When Pd$_{5}$HfSc$_{2}$ (space group #55) is calculated with r2SCAN, the ρλ along the worst axis is 19.3 ×10⁻¹⁶ Ω m².
When Ca$_{2}$Sr$_{6}$Ba (space group #12) is calculated with r2SCAN, the ρλ along the worst axis is 56.5 ×10⁻¹⁶ Ω m² and the degree of transport spin polarisation is 18 %.
We ran r2SCAN on In$_{7}$Cu$_{2}$Ca$_{3}$ (space group #166) and found that its ρλ along the worst axis is 22.9 ×10⁻¹⁶ Ω m².
When Sr3Pd4Sb4 (space group Immm) is calculated with r²SCAN+rVV10, the ρλ along the worst axis is 45.7 ×10⁻¹⁶ Ω m².
We ran r2SCAN on Zr3O (space group R32) and found that its ρλ along the worst axis is 59.3 ×10⁻¹⁶ Ω m².
We ran r2SCAN on FeMn$_{3}$ (space group #139) and found that its ρλ along the worst axis is 22.0 ×10⁻¹⁶ Ω m² and its degree of transport spin polarisation is 8 %.
We ran r2SCAN on Al$_{7}$ZnCa$_{2}$ (space group #99) and found that its ρλ along the worst axis is 71.2 ×10⁻¹⁶ Ω m².
We ran r2SCAN on Pd$_{5}$HfGe (space group #123) and found that its ρλ along the worst axis is 41.9 ×10⁻¹⁶ Ω m².
When Ni$_{4}$LaP$_{3}$ (space group #123) is calculated with r2SCAN, the ρλ along the worst axis is 16.1 ×10⁻¹⁶ Ω m².
When Au$_{3}$Cu (space group #139) is calculated with r2SCAN, the ρλ along the worst axis is 11.0 ×10⁻¹⁶ Ω m².
We ran r²SCAN+rVV10 on Bi$_{2}$Y$_{4}$N (space group #139) and found that its ρλ along the worst axis is 25.3 ×10⁻¹⁶ Ω m² and its degree of transport spin polarisation is 15 %.
When Fe$_{2}$UB$_{6}$ (space group #71) is calculated with r2SCAN, the ρλ along the worst axis is 21.5 ×10⁻¹⁶ Ω m².